Calculated properties

- carbon dioxide (#167), at 1 GPa: rVV10 me* 0.71 m0
- BaCuSeF (#129): HSE06 me* 0.41 m0
- ordered Ba0.75Ca0.25Se (#123): r2SCAN me* 0.43 m0
- C10H12As2O4 (#2): PBEsol+D3(BJ) me* 1.71 m0
- ordered Cd2Ge0.5Si0.5O4 (#10), +2.4% biaxial strain in the (010) plane: GLLB-SC me* 0.22 m0
- alpha-boron (#166), -0.8% uniaxial strain along [11-20]: TASK me* 0.54 m0; vs measured: unstrained B (β-rhombohedral, R-3m): electron mass 4.5 m_e
- Pb2MgSTeSe (#8): r2SCAN (remark: doubtful) me* 0.29 m0
- C8H12O4 (#2), at 2 GPa: r²SCAN+D3(BJ) (remark: doubtful) me* 3.94 m0
- TlH2N (P21/m), +1.5% biaxial strain in the (001) plane, other dimensions held: r²SCAN+rVV10 (remark: doubtful: a control may not isolate what it is meant to, or may not be quite as described) me* 0.35 m0
- Mg4WTe3O16 (#5), -3% biaxial strain in the (001) plane: PBEsol me* 0.51 m0
- Na2PtC6N6 (#162), +0.5% biaxial strain in the (0001) plane: r2SCAN me* 3.45 m0
- BeCd3S4 (#121): AM05 me* 0.18 m0